Calculated properties

* interstitial H near the interface of Si0.5Ge0.5 strained to Si(001), 6.8 Å into the Si from interface 1, bonded to 2 Si at charge +1, bonded to 1 Si at charge -1: HSE (remark: one site in one model; a metastable level; this method missed its lab check; includes rebonding) vertical level above valence band of Si0.5Ge0.5 (charge -1 to 0) -0.19 eV, relaxation energy after the vertical transition (charge -1 to 0) 0.31 eV, mass-weighted displacement ΔQ between the charge states (0/-1) 5.1 amu^½ Å